| crystal | symmetry | system | method | remark | γ_surf [J/m²] |
|---|---|---|---|---|---|
| NZP-type CaTi4(PO4)6(2-1-16) surface | - | - | r2SCAN | may be polar | 1.04 |
| orthorhombic CdBeS2(100) surface | Pna21, No. 33 | - | r2SCAN | - | 0.48 |
| tetragonal SnGe2Si(102) surface | I-42d, No. 122 | - | r2SCAN | - | 1.08 |
| orthorhombic Hf2Ni3Al5(010) surface | Cmc21, No. 36 | treated as non-magnetic | r2SCAN | - | 1.89 |